Computed values

- orthorhombic Pd3Cu13 (Amm2), neutral interstitial B (B_i), simulation box of 32 atoms: DFT (r2SCAN) displacement d_max of the most displaced host atom 0.158 Å
- hexagonal TiMnGaC (P63mc), neutral Ga self-interstitial (Ga_i), simulation box of 32 atoms: DFT-PBEsol (remark: doubtful: the result may have an error that comes from the set-up or the analysis) displacement d_max of the most displaced host atom 1.637 Å
- cubic Na16Ba6N (Im-3m), neutral interstitial H (H_i), simulation box of 46 atoms: DFT (r2SCAN) displacement d_max of the most displaced host atom 0.246 Å
- rhombohedral SrMgS2O8 (R-3), neutral O self-interstitial (O_i), simulation box of 48 atoms: hybrid DFT (HSE06) displacement d_max of the most displaced host atom 0.716 Å
- monoclinic vanadium pentoxide (V2O5) (Cc), neutral interstitial H (H_i), simulation box of 28 atoms: DFT (r2SCAN) displacement d_max of the most displaced host atom 0.854 Å
- Cs2AgCl3 (Pnma), neutral H interstitial, 48-atom cell: hybrid DFT (HSE06) displacement d_max of the most displaced host atom 0.389 Å
- monoclinic Pd5Au2Sb (C2/m), neutral interstitial O (O_i), simulation box of 32 atoms: DFT (r2SCAN) displacement d_max of the most displaced host atom 0.616 Å
- rhombohedral Ta4Mo3 (R-3m), neutral Mo antisite on the Ta site (Mo_Ta) (site 1 of 2), simulation box of 28 atoms: DFT (r2SCAN) displacement d_max of the most displaced host atom 0.038 Å
- triclinic MgCdZn4Te6 (P1), neutral interstitial H (H_i), simulation box of 36 atoms: DFT (r2SCAN) displacement d_max of the most displaced host atom 0.574 Å
- Sr2PtNiO6 (R-3), neutral O vacancy, 40-atom cell: DFT (r2SCAN) displacement d_max of the most displaced host atom 0.364 Å
- PbCd2Se3 (C2/c), neutral F interstitial, 36-atom cell: DFT (r2SCAN) displacement d_max of the most displaced host atom 0.587 Å
- monoclinic SrInClBr2 (P21/m), neutral Cl monovacancy (V_Cl), simulation box of 30 atoms: hybrid DFT (HSE06) (remark: doubtful: the cell, or its vacuum, may be too small for this result) displacement d_max of the most displaced host atom 3.158 Å